{"compound": "CaAs2", "space_group": "P21/m", "method": "r2SCAN+rVV10", "formation energy [eV per atom]": -0.9}
{"compound": "Mn1 O6 Ti3", "space_group": "I41/amd, #141", "method": "r2SCAN meta-GGA", "formation energy [eV per atom]": -3.0}
{"compound": "CuC2NH2Br", "space_group": "P-1, #2", "method": "r2SCAN+D4", "formation energy [eV per atom]": -0.1}
{"compound": "ScTiC", "space_group": "R-3m", "method": "r2SCAN meta-GGA", "formation energy [eV per atom]": -0.6}